Computed values

orthorhombic Ru5Pt3 [Cmm2], neutral vacancy on the Pt sublattice (site 2 of 2), 32-atom simulation cell, Ru-rich chemical potentials by optB88-vdW (remark: doubtful: it includes the strain energy of another functional's geometry) → formation energy 1.29 eV
LaAu3In4 [P4/mmm], neutral In vacancy, 32-atom cell, from the pure elements by PET-OMat-S (machine-learned potential) → formation energy 0.80 eV
triclinic W3MoS3Te5 [P1], neutral vacancy on the W sublattice (site 1 of 3), 24-atom host supercell, chemical potentials taken from the elemental phases by HSE06 hybrid DFT (remark: doubtful: it includes the strain energy of another functional's geometry) → formation energy 3.39 eV
triclinic In4GaBAs6 [P1], neutral Ga-on-In antisite (site 1 of 4), 36-atom host supercell, chemical potentials taken from the elemental phases by HSE06 hybrid DFT (remark: doubtful: it includes the strain energy of another functional's geometry) → formation energy -0.39 eV
orthorhombic YHfCu10 [Pmmm], neutral Hf-on-Cu antisite (site 3 of 5), 24-atom host supercell, chemical potentials taken from the elemental phases by DFT-LDA (remark: doubtful: it includes the strain energy of another functional's geometry) → formation energy 0.26 eV
trigonal InGaAl4P6 [P3m1], neutral vacancy on the Al sublattice (site 2 of 4), 36-atom host supercell, chemical potentials taken from the elemental phases by GGA-PBEsol (remark: doubtful: the cell isn't fully relaxed) → formation energy 5.08 eV
orthorhombic Nb13Au3 [Pmmm], neutral vacancy on the Au sublattice (site 1 of 2), 32-atom simulation cell, Nb-rich chemical potentials by SOGGA (remark: doubtful: it includes the strain energy of another functional's geometry) → formation energy 3.62 eV
HfZrTi2N4 [R-3m], neutral H interstitial, 32-atom cell, from the pure elements by optB88-vdW (remark: doubtful: it includes the strain energy of another functional's geometry) → formation energy 1.75 eV
Pt12AuSb3 [P4/mmm], neutral Sb interstitial, 32-atom cell, from the pure elements by PET-OMAD-S (machine-learned potential) (remark: doubtful: the cell's symmetry or starting geometry may have kept it from a lower structure) → formation energy 6.30 eV
hexagonal Ba3Sr2Al5Sn [P-6m2], neutral Ba-on-Sr antisite, 33-atom host supercell, chemical potentials taken from the elemental phases by HSE06 hybrid DFT (remark: doubtful: it includes the strain energy of another functional's geometry) → formation energy -0.10 eV
trigonal Y3Rh2AuZn3 [P31m], neutral vacancy on the Rh sublattice, 27-atom host supercell, chemical potentials taken from the elemental phases by r2SCAN meta-GGA → formation energy 1.83 eV
orthorhombic MgCrGaS4 [Imma], neutral Ga-on-Cr antisite, 28-atom host supercell, chemical potentials taken from the elemental phases by GGA-PBEsol → formation energy 0.26 eV
La3Pt2Zn4 [C2/m], neutral Zn vacancy (next to 1 Pt and 2 Zn), 27-atom cell, from the pure elements by MACE-MPA-0 (machine-learned potential) → formation energy 1.07 eV
monoclinic Sr3Ga3Al2 [P2_1/m], neutral Ga-on-Al antisite, 32-atom host supercell, chemical potentials taken from the elemental phases by r2SCAN meta-GGA → formation energy -0.31 eV
rhombohedral MgHf2Rh4Zn [R-3m], neutral vacancy on the Rh sublattice (next to 4 Hf, 1 Mg and 3 Zn), 32-atom host supercell, chemical potentials taken from the elemental phases by r2SCAN meta-GGA → formation energy 2.57 eV
Te2Se, neutral vacancy on the Te sublattice (6-fold site) in a sheet, 48-atom simulation cell, Se-rich chemical potentials by PET-OMat-S+D3(BJ) (machine-learned potential) → formation energy 0.85 eV
rhombohedral MgY2GeO6 [R-3], neutral vacancy on the Ge sublattice, 40-atom host supercell, chemical potentials taken from the elemental phases by r2SCAN meta-GGA → formation energy 11.15 eV
trigonal Rb3NaBe2F8 [P-3m1], neutral Na interstitial, 28-atom host supercell, chemical potentials taken from the elemental phases by r2SCAN+D4 → formation energy 2.81 eV
monoclinic Ga5Al3P2As6 [Pm], neutral vacancy on the Al sublattice (site 1 of 3), 32-atom host supercell, chemical potentials taken from the elemental phases by HSE06 hybrid DFT (remark: doubtful: it includes the strain energy of another functional's geometry) → formation energy 4.75 eV
tetragonal Sr2Cu3Se2O2 [I4/mmm], neutral vacancy on the Sr sublattice, 36-atom host supercell, chemical potentials taken from the elemental phases by PET-OMat-S (machine-learned potential) → formation energy 4.72 eV
Pt2Cu [P-1], neutral Cu vacancy (next to 4 Cu and 8 Pt), 36-atom cell, Pt-rich by SevenNet-l3i5 (machine-learned potential) → formation energy 0.75 eV
trigonal ScInW2O8 [P-3m1], neutral vacancy on the W sublattice, 36-atom host supercell, chemical potentials taken from the elemental phases by HSE06 hybrid DFT → formation energy 3.54 eV
rhombohedral Y8SbAs3Te4 [R-3m], neutral interstitial H atom, 32-atom host supercell, chemical potentials taken from the elemental phases by GGA-PBEsol → formation energy 0.00 eV
SnGeSi12 [R3m], neutral Si vacancy (site 8 of 12), 56-atom cell, from the pure elements by MS-PBEl (remark: doubtful: it includes the strain energy of another functional's geometry) → formation energy 3.43 eV